Calculated properties

Formula  Symmetry  Functional  Heat of formation [eV atom⁻¹]
In₂WO₄  I4/mmm, No. 139  r²SCAN  -1.6